Computed values

[DFT (r2SCAN)] monoclinic V2WMoC3 in Cm: volume = 10.6 Å³/atom